Calculated properties

r2SCAN run on PdAg5 in Cmmm, orthorhombic, (151) surface finished: surface formation energy = 1.10 J m⁻²
PBEsol, on the structure from r2SCAN+rVV10 run on Gd4Al4O11 in Pm, monoclinic finished: ε_inf = 7.25
r2SCAN run on ordered Mg0.25Hg0.25Cd0.5S in I-42m, tetragonal, (110) surface finished: surface formation energy = 0.46 J m⁻²
r2SCAN run on filled skutterudite SrFe4As12 finished: V/N = 17.1 Å^3/atom
r2SCAN run on ThGeO4 in I41/amd, tetragonal finished: calculated density = 7.09 g/cm^3, energy relative to the most stable decomposition products = -9 meV per atom, energy of cohesion = 6.55 eV atom⁻¹; vs expt.: density 7.16 g/cm³ (zircon (β), X-ray density)
r2SCAN run on Ho2MgTiO6 in P21/c, monoclinic finished: formation energy from the elements = -3.63 eV atom⁻¹
r2SCAN run on Ta2BC in Cmcm finished: calculated density = 14.11 g/cm^3, energy relative to the most stable decomposition products = 46 meV per atom, energy of cohesion = 8.17 eV atom⁻¹, DOS at the Fermi level = 0.32 per eV per atom
r2SCAN+rVV10 run on GaBi2Te in P4/mmm, tetragonal, (310) surface (remark: perhaps lowered by a distortion) finished: surface formation energy = 0.33 J m⁻²
r2SCAN run on ZnGaAsS in R3m, rhombohedral finished: modulus of rigidity = 42 GPa, modulus of elasticity = 106 GPa
HSE06 run on orthorhombic Ru2Si3 finished: computed VBM–CBM gap = 1.09 eV; vs expt.: band gap 0.7 eV (orthorhombic, resistivity vs temperature)
r2SCAN run on Ag4Te5S in Pmmn, (110) surface (remark: perhaps lowered by a distortion) finished: surface formation energy = 0.25 J m⁻²
PBEsol, harmonic run on CeCoAl4Si2 in P4/mmm, tetragonal finished: lowest non-acoustic phonon frequency at Γ using the PBEsol functional (negative values denote imaginary modes) = 94 cm-1, PBEsol maximum zone-center phonon frequency without the nonanalytic term = 501 cm-1, PBEsol frequency of the softest cell-doubling mode (negative values denote imaginary modes) = 64 cm-1, most negative imaginary-mode wavenumber calculated with the PBEsol functional (0 if none) = 0 cm-1, maximum phonon frequency (PBEsol) = 501 cm-1, average phonon wavenumber in GGA-PBEsol = 250 cm-1
r2SCAN run on Na2CuAs in Cmcm, orthorhombic, (100) surface finished: surface formation energy = 0.42 J m⁻²
r2SCAN run on TbNbRu2 in P4/mmm, tetragonal finished: calculated density = 10.69 g/cm^3, energy relative to the most stable decomposition products = -54 meV per atom, DOS at the Fermi level = 0.46 per eV per atom
r2SCAN+rVV10 run on BaCu4As2 in R-3m, rhombohedral, (10-14) surface finished: work function Φ = 3.57 eV
r2SCAN+rVV10 run on Ta2Mo in I4/mmm, tetragonal finished: V/N = 17.0 Å^3/atom